Computed values

r2SCAN+rVV10 predicts that monoclinic InSb3Se6 [P2_1/m] has a formation energy from the elements of -0.3 eV atom⁻¹.
HSE06+D3 gives tetragonal Li2HgSnTe4 (lithium mercury tin telluride) [I-42m] a volume of 30 Å³ per atom.